DFT results

rev-vdW-DF2 predicts that Ta3ReS8 (P-6m2, no. 187) has a formation energy per atom of -1.01 eV atom⁻¹.
DFT (r2SCAN) gives C3H9Br2IS (C2/c, no. 15) a formation energy per atom of -0.29 eV atom⁻¹.